DFT results

Hf0.75Zr0.25O2:Sr (Pca2₁, 3.12% cation-site substitution, 1.56% of O sites vacant for charge balance) (unstressed, one Hf23Zr8SrO63 special quasi-random structure, single-domain, long axis labelled 1, positive 3 along the polarization relative to the fluorite parent phase) was studied in r²SCAN (remark: not checked against measurements), where its piezoelectric constant d33 equals -1.7 pm/V, its piezoelectric constant d31 equals -3.2 pm/V, its piezoelectric constant d32 equals -2.6 pm/V, its piezoelectric constant d15 equals -3.6 pm/V, its piezoelectric constant d24 equals 6.3 pm/V and its piezoelectric constant d33,f of a clamped film (along c) equals -3.44 pm/V.

Y-substituted polar orthorhombic HfO2 with Y on 6.25% of cation sites, having compensating vacancies on 1.56% and uncompensated vacancies on 3.12% of its O sites (unstressed, one Hf30Y2O61 special quasi-random structure, single-domain, long axis labelled 1, positive 3 along the polarization relative to the fluorite parent phase) was studied in r²SCAN+rVV10 (remark: not checked against measurements; an electronic state is unsure), where its piezoelectric constant d33 equals -3.0 pm/V, its piezoelectric constant d31 equals -1.6 pm/V, its piezoelectric constant d32 equals -1.7 pm/V, its piezoelectric constant d15 equals -1.8 pm/V, its piezoelectric constant d24 equals 6.1 pm/V and its piezoelectric constant d33,f of a clamped film (along c) equals -4.10 pm/V.

Hf0.5Zr0.5O2 (polar orthorhombic, No. 29) doped with Gd and Ta on 6.25% and 6.25% of the cation sites respectively (unstressed, one Hf14Zr14Gd2Ta2O64 special quasi-random structure, single-domain, long axis labelled 1, positive 3 along the polarization relative to the fluorite parent phase) was studied in r²SCAN+rVV10 (remark: not checked against measurements), where its piezoelectric constant d33 equals -2.7 pm/V, its piezoelectric constant d31 equals -2.8 pm/V, its piezoelectric constant d32 equals -2.3 pm/V, its piezoelectric constant d15 equals -2.7 pm/V, its piezoelectric constant d24 equals 8.1 pm/V and its piezoelectric constant d33,f of a clamped film (along c) equals -4.34 pm/V.

wurtzite Zn0.67Mg0.33O doped with Al (4.17% of cation sites), charge-compensated by cation vacancies (2.08% of cation sites) (fully relaxed, single Zn29Mg16Al2O48 SQS, single domain) was studied in HSE06 (remark: the same calculation in r2SCAN+rVV10 missed its lab check), where its piezoelectric constant d33 equals 13.1 pm/V, its piezoelectric constant d31 equals -5.8 pm/V, its piezoelectric constant d15 equals -8.9 pm/V and its piezoelectric constant d33,f of a clamped film (along c) equals 7.19 pm/V.

Within LDA, wurtzite AlN with Ti on 8.33% of the cation sites and C on 8.33% of the anion sites (stress-free, one quasi-random Al44Ti4C4N44 cell, single domain) (remark: the same calculation in r2SCAN+rVV10 missed its lab check) is found to have a piezoelectric constant d33 of 8.9 pm/V, a piezoelectric constant d31 of -3.4 pm/V, a piezoelectric constant d15 of -2.7 pm/V and a piezoelectric constant d33,f of a clamped film (along c) of 6.22 pm/V.

Within HSE06, La,Gd-codoped polar orthorhombic (Pca2_1) ZrO2 with La on 6.25% and Gd on 6.25% of the cation sites and compensating vacancies on 3.12% of the O sites (unstressed, one Zr28La2Gd2O62 special quasi-random structure, single-domain, long axis labelled 1, positive 3 along the polarization relative to the fluorite parent phase) (remark: not checked against measurements; the polar phase is strongly distorted; uncertain, as one strain is very soft; functionals disagree widely) is found to have a piezoelectric constant d33 of 0.8 pm/V.

orthorhombic (oIII, Pca2_1) Hf0.25Zr0.75O2 with 6.25% of its oxygen sites left vacant without charge compensation (unstressed, one Zr24Hf8O60 special quasi-random structure, single-domain, long axis labelled 1, positive 3 along the polarization relative to the fluorite parent phase) was studied in r²SCAN (remark: not checked against measurements), where its piezoelectric constant d33 equals -4.4 pm/V, its piezoelectric constant d31 equals -2.1 pm/V, its piezoelectric constant d32 equals -2.5 pm/V, its piezoelectric constant d15 equals -2.9 pm/V, its piezoelectric constant d24 equals 7.5 pm/V and its piezoelectric constant d33,f of a clamped film (along c) equals -5.90 pm/V.

wurtzite Al0.67Sc0.33N with Be on 6.25% of the cation sites and compensating vacancies on 2.08% of the N sites (fully relaxed, single Al29Sc16Be3N47 SQS, single domain) was studied in PBEsol (remark: the same calculation in r2SCAN+rVV10 missed its lab check), where its piezoelectric constant d33 equals 30.4 pm/V, its piezoelectric constant d31 equals -10.7 pm/V, its piezoelectric constant d15 equals -2.8 pm/V and its piezoelectric constant d33,f of a clamped film (along c) equals 15.76 pm/V.

polar orthorhombic (Pca21) ZrO2 with Mn on 3.12% of the cation sites and compensating vacancies on 1.56% of the O sites (stress-free, one quasi-random Zr31MnO63 cell, single domain, axis 1 the long one and 3 along the polarization as counted from fluorite) was studied in PBEsol (remark: not checked against measurements), where its piezoelectric constant d33 equals -2.1 pm/V, its piezoelectric constant d31 equals -2.2 pm/V, its piezoelectric constant d32 equals -3.3 pm/V, its piezoelectric constant d15 equals -3.0 pm/V, its piezoelectric constant d24 equals 9.9 pm/V and its piezoelectric constant d33,f of a clamped film (along c) equals -3.95 pm/V.

wurtzite GaN:Sc with 41.7% cation substitution and Sc columns running along the c axis (variable-cell relaxation to zero stress, Ga28Sc20N48 supercell, single-domain state) was studied in HSE06 (remark: the same calculation in r2SCAN+rVV10 missed its lab check), where its piezoelectric constant d33 equals 14.6 pm/V, its piezoelectric constant d31 equals -5.5 pm/V, its piezoelectric constant d15 equals -2.7 pm/V and its piezoelectric constant d33,f of a clamped film (along c) equals 8.45 pm/V.

polar orthorhombic (Pca21) Hf0.5Zr0.5O2 with Gd on 12.5% of the cation sites and compensating vacancies on 3.12% of the O sites (stress-free, one quasi-random Hf14Zr14Gd4O62 cell, single domain, axis 1 the long one and 3 along the polarization as counted from fluorite) was studied in PBEsol (remark: not checked against measurements), where its piezoelectric constant d33 equals -1.4 pm/V, its piezoelectric constant d31 equals 2.7 pm/V, its piezoelectric constant d32 equals -3.4 pm/V, its piezoelectric constant d15 equals 4.6 pm/V, its piezoelectric constant d24 equals 11.3 pm/V and its piezoelectric constant d33,f of a clamped film (along c) equals -1.77 pm/V.

Within r²SCAN, (Mg, Zr)-codoped w-Al0.75Sc0.25N with Mg on 4.17% and Zr on 4.17% of cation sites (fully relaxed, single Al32Sc12Zr2Mg2N48 SQS, single domain) (remark: the same calculation in r2SCAN+rVV10 missed its lab check) is found to have a piezoelectric constant d33 of 17.5 pm/V, a piezoelectric constant d31 of -6.4 pm/V, a piezoelectric constant d15 of -2.7 pm/V and a piezoelectric constant d33,f of a clamped film (along c) of 10.22 pm/V.

Within r²SCAN+rVV10, FE o-phase ZrO2 (Pca2_1) containing clusters of adjacent substitutional La atoms (12.5% of cations) and compensating O vacancies (3.12% of O sites) (mechanically free, Zr28La4O62 cell, monodomain, long axis as 1, polarization as 3, sign of P taken from the fluorite reference) (remark: not checked against measurements; the polar phase is strongly distorted; uncertain, as one strain is very soft) is found to have a piezoelectric constant d33 of 12.0 pm/V, a piezoelectric constant d31 of 23.5 pm/V, a piezoelectric constant d32 of -20.5 pm/V, a piezoelectric constant d15 of 46.9 pm/V and a piezoelectric constant d24 of 17.8 pm/V.

La,Y-codoped polar orthorhombic (Pca2_1) HfO2 with La on 6.25% and Y on 6.25% of the cation sites and compensating vacancies on 3.12% of the O sites (unstressed, one Hf28La2Y2O62 special quasi-random structure, single-domain, long axis labelled 1, positive 3 along the polarization relative to the fluorite parent phase) was studied in HSE06 (remark: not checked against measurements), where its piezoelectric constant d33 equals -1.0 pm/V, its piezoelectric constant d31 equals 0.3 pm/V, its piezoelectric constant d32 equals -2.4 pm/V, its piezoelectric constant d15 equals -0.2 pm/V, its piezoelectric constant d24 equals 10.9 pm/V and its piezoelectric constant d33,f of a clamped film (along c) equals -1.74 pm/V.

Hf0.5Zr0.5O2:Zn (Pca2₁, 9.38% cation-site substitution, 4.69% of O sites vacant for charge balance) (unstressed, one Zr15Hf14Zn3O61 special quasi-random structure, single-domain, long axis labelled 1, positive 3 along the polarization relative to the fluorite parent phase) was studied in r²SCAN (remark: not checked against measurements; linear only in small strains), where its piezoelectric constant d33 equals -1.3 pm/V, its piezoelectric constant d31 equals 0.3 pm/V, its piezoelectric constant d32 equals -2.5 pm/V, its piezoelectric constant d15 equals 2.1 pm/V, its piezoelectric constant d24 equals 11.2 pm/V and its piezoelectric constant d33,f of a clamped film (along c) equals -2.11 pm/V.

Hf0.75Zr0.25O2 in space group Pca2₁ (No. 29) (unstressed, one Hf24Zr8O64 special quasi-random structure, single-domain, long axis labelled 1, positive 3 along the polarization relative to the fluorite parent phase) was studied in r²SCAN (remark: not checked against measurements), where its piezoelectric constant d33 equals -1.7 pm/V, its piezoelectric constant d31 equals -3.6 pm/V, its piezoelectric constant d32 equals -2.0 pm/V, its piezoelectric constant d15 equals -3.2 pm/V, its piezoelectric constant d24 equals 6.9 pm/V and its piezoelectric constant d33,f of a clamped film (along c) equals -3.28 pm/V.

polar orthorhombic (Pca21) HfO2 with N on 3.12% of the anion sites and compensating vacancies on 1.56% of the O sites (stress-free, Hf32O61N2 cell, single domain, axis 1 the long one and 3 along the polarization as counted from fluorite) was studied in r²SCAN (remark: not checked against measurements), where its piezoelectric constant d33 equals -1.0 pm/V, its piezoelectric constant d31 equals -3.1 pm/V, its piezoelectric constant d32 equals -1.7 pm/V, its piezoelectric constant d15 equals -2.5 pm/V, its piezoelectric constant d24 equals 6.7 pm/V and its piezoelectric constant d33,f of a clamped film (along c) equals -2.35 pm/V.

Within LDA, orthorhombic (oIII, Pca2_1) Hf0.25Zr0.75O2 with 1.56% of its oxygen sites left vacant without charge compensation (unstressed, one Zr24Hf8O63 special quasi-random structure, single-domain, long axis labelled 1, positive 3 along the polarization relative to the fluorite parent phase) (remark: not checked against measurements) is found to have a piezoelectric constant d33 of -4.3 pm/V, a piezoelectric constant d31 of -0.5 pm/V, a piezoelectric constant d32 of -2.5 pm/V, a piezoelectric constant d15 of -1.7 pm/V, a piezoelectric constant d24 of 8.5 pm/V and a piezoelectric constant d33,f of a clamped film (along c) of -5.33 pm/V.

Within PBEsol, wurtzite ZnO with Sr on 4.17% of the cation sites (stress-free, one quasi-random Zn46Sr2O48 cell, single domain) (remark: the same calculation in r2SCAN+rVV10 missed its lab check) is found to have a piezoelectric constant d33 of 13.4 pm/V, a piezoelectric constant d31 of -6.6 pm/V, a piezoelectric constant d15 of -14.3 pm/V and a piezoelectric constant d33,f of a clamped film (along c) of 6.37 pm/V.

Within LDA, HfO2:In (Pca2₁, 6.25% cation-site substitution, 1.56% of O sites vacant for charge balance) (unstressed, one Hf30In2O63 special quasi-random structure, single-domain, long axis labelled 1, positive 3 along the polarization relative to the fluorite parent phase) (remark: not checked against measurements) is found to have a piezoelectric constant d33 of -2.1 pm/V, a piezoelectric constant d31 of -1.4 pm/V, a piezoelectric constant d32 of -1.6 pm/V, a piezoelectric constant d15 of -0.8 pm/V, a piezoelectric constant d24 of 7.5 pm/V and a piezoelectric constant d33,f of a clamped film (along c) of -3.12 pm/V.

wurtzite Al0.67Sc0.33N with Mg on 6.25% of the cation sites and compensating vacancies on 2.08% of the N sites (fully relaxed, single Al29Sc16Mg3N47 SQS, single domain) was studied in r²SCAN+rVV10 (remark: this method missed its lab check), where its piezoelectric constant d33 equals 28.4 pm/V, its piezoelectric constant d31 equals -9.9 pm/V, its piezoelectric constant d15 equals -2.7 pm/V and its piezoelectric constant d33,f of a clamped film (along c) equals 14.80 pm/V.

Within r²SCAN+rVV10, La,Si-codoped polar orthorhombic (Pca2_1) Hf0.5Zr0.5O2 with La on 12.5% and Si on 6.25% of the cation sites and compensating vacancies on 3.12% of the O sites (unstressed, one Hf13Zr13La4Si2O62 special quasi-random structure, single-domain, long axis labelled 1, positive 3 along the polarization relative to the fluorite parent phase) (remark: not checked against measurements; functionals disagree widely) is found to have a piezoelectric constant d33 of 2.2 pm/V and a piezoelectric constant d33,f of a clamped film (along c) of 0.00 pm/V.

Within r²SCAN, Hf0.5Zr0.5O2 (Pca2₁) doped with C at 12.5% of the cation sublattice (unstressed, one Hf14Zr14C4O64 special quasi-random structure, single-domain, long axis labelled 1, positive 3 along the polarization relative to the fluorite parent phase) (remark: not checked against measurements; uncertain, as one strain is very soft; functionals disagree widely) is found to have a piezoelectric constant d33 of 0.3 pm/V.

HfO2 (polar orthorhombic, No. 29) doped with Al and Nb on 6.25% and 6.25% of the cation sites respectively (unstressed, one Hf28Al2Nb2O64 special quasi-random structure, single-domain, long axis labelled 1, positive 3 along the polarization relative to the fluorite parent phase) was studied in r²SCAN (remark: not checked against measurements), where its piezoelectric constant d33 equals -1.7 pm/V, its piezoelectric constant d31 equals -8.7 pm/V, its piezoelectric constant d32 equals -1.5 pm/V, its piezoelectric constant d15 equals -7.4 pm/V, its piezoelectric constant d24 equals 7.6 pm/V and its piezoelectric constant d33,f of a clamped film (along c) equals -3.94 pm/V.

wurtzite-type Al0.83Sc0.17N with gallium substituted on 33.3% of the cation sites (fully relaxed, single Al24Ga16Sc8N48 SQS, single domain) was studied in HSE06 (remark: the same calculation in r2SCAN+rVV10 missed its lab check), where its piezoelectric constant d33 equals 7.6 pm/V, its piezoelectric constant d31 equals -3.1 pm/V, its piezoelectric constant d15 equals -3.0 pm/V and its piezoelectric constant d33,f of a clamped film (along c) equals 5.14 pm/V.

wurtzite AlN with Ga on 8.33% of the cation sites (stress-free, one quasi-random Al44Ga4N48 cell, single domain) was studied in PBEsol (remark: the same calculation in r2SCAN+rVV10 missed its lab check), where its piezoelectric constant d33 equals 5.5 pm/V, its piezoelectric constant d31 equals -2.3 pm/V, its piezoelectric constant d15 equals -3.2 pm/V and its piezoelectric constant d33,f of a clamped film (along c) equals 4.13 pm/V.

Within r²SCAN+rVV10, (Li, Si)-codoped w-AlN with Li on 12.5% and Si on 25% of cation sites (fully relaxed, single Al30Si12Li6N48 SQS, single domain) (remark: this method missed its lab check) is found to have a piezoelectric constant d33 of 5.3 pm/V, a piezoelectric constant d31 of -2.1 pm/V, a piezoelectric constant d15 of -2.3 pm/V and a piezoelectric constant d33,f of a clamped film (along c) of 4.15 pm/V.

Within r²SCAN, wurtzite-type AlN with ytterbium substituted on 16.7% of the cation sites (fully relaxed, single Al40Yb8N48 SQS, single domain) (remark: the same calculation in r2SCAN+rVV10 missed its lab check) is found to have a piezoelectric constant d33 of 9.4 pm/V, a piezoelectric constant d31 of -3.9 pm/V, a piezoelectric constant d15 of -3.1 pm/V and a piezoelectric constant d33,f of a clamped film (along c) of 6.23 pm/V.

polar o-phase HfO2 with Ce replacing 12.5% of the cations plane by plane, in adjacent cation planes normal to its a axis (mechanically free, Hf28Ce4O64 cell, monodomain, long axis as 1, polarization as 3, sign of P taken from the fluorite reference) was studied in r²SCAN (remark: not checked against measurements), where its piezoelectric constant d33 equals -2.6 pm/V, its piezoelectric constant d31 equals -3.5 pm/V, its piezoelectric constant d32 equals -2.1 pm/V, its piezoelectric constant d15 equals -3.0 pm/V, its piezoelectric constant d24 equals 6.9 pm/V and its piezoelectric constant d33,f of a clamped film (along c) equals -4.33 pm/V.

ZrO2 (polar orthorhombic, No. 29) doped with Sr and Mo on 6.25% and 6.25% of the cation sites respectively (unstressed, one Zr28Sr2Mo2O64 special quasi-random structure, single-domain, long axis labelled 1, positive 3 along the polarization relative to the fluorite parent phase) was studied in LDA (remark: not checked against measurements; uncertain, as one strain is very soft; functionals disagree widely), where its piezoelectric constant d33 equals -5.5 pm/V.

FE o-phase HfO2 (Pca2_1) containing clusters of adjacent substitutional Y atoms (12.5% of cations) and compensating O vacancies (3.12% of O sites) (mechanically free, Hf28Y4O62 cell, monodomain, long axis as 1, polarization as 3, sign of P taken from the fluorite reference) was studied in LDA (remark: not checked against measurements; functionals disagree widely), where its piezoelectric constant d33 equals -0.1 pm/V and its piezoelectric constant d33,f of a clamped film (along c) equals -0.63 pm/V.

polar orthorhombic (Pca21) ZrO2 with Ge on 6.25% of the cation sites and uncompensated vacancies on 3.12% of the O sites (stress-free, one quasi-random Zr30Ge2O62 cell, single domain, axis 1 the long one and 3 along the polarization as counted from fluorite) was studied in LDA (remark: not checked against measurements; functionals disagree widely), where its piezoelectric constant d33 equals -7.7 pm/V and its piezoelectric constant d33,f of a clamped film (along c) equals -9.96 pm/V.